First-principles data

BKP₂Rb₂ (I4/mmm); PBEsol (remark: doubtful); hole effective mass m_h* harmonically averaged over directions 1.166 mₑ
chalcopyrite copper indium disulfide, -3% biaxial strain in the (100) plane; HSE06; calculated smallest valence-to-conduction band gap at the same k-point 1.297 eV; total energy per atom referenced to zero strain 9.372 meV per atom; average in-plane stress (tensile positive) -2.373 GPa [experiment: unstrained CuInS2 (chalcopyrite, I-42d): band gap 1.5 eV (298 K)]